Simulation summary

HSE06 gives CoAgKCl6 (C2) a calculated band gap of 1.36 eV. r2SCAN gives Al4PtCoY2 (Amm2) a heat of formation of -0.78 eV/atom. r2SCAN with spin–orbit coupling predicts that MgCaCs2P2 (P-4m2) has a spin splitting of the valence band of 2 meV and an energy separation of the spin-split conduction bands of 0.00 meV. r2SCAN+rVV10 predicts that CsMgNpTe3 (Cmcm) has an effective DOS N_v (T = 300 K) of 4.7e+19 cm⁻³, an energy separation to the next valence band of the same spin of 0.00 eV and an absolute VBM↑–VBM↓ separation of 1.04 eV.